SiO2(101) (α-cristobalite, single SiOH: 4.9 nm⁻²), O atom (in C4H10AlO4; bonded to C and Al; accepting an H bond from O) of the adsorbed product of the step O-AlMe(OiPr)* + O3 → O-AlMe(OCMe2-OOOH)* (earlier: AlMe2(OiPr) monomer binds at O-H and loses Me as CH4), coverage 0.61 per nm²; PBEsol ΔSCF on r²SCAN+rVV10 geometries (remark: not checked against measurements; the product may have lower forms); core-level O 1s binding-energy shift (relative to O bonded to C and Al in gaseous AlMe2(OiPr)): 0.19 eV
reduced-density amorphous InGaZnO4 (ρ = 5.24 g cm⁻³), O atom (bonded to 1 Ga and 2 Zn at 1.81 to 1.93 Å), defect-free, quenched sample 6; LAK on r²SCAN geometries (remark: such values missed their lab check; a learned potential made the glass); quadrupole coupling C_Q of ¹⁷O: 4.29 MHz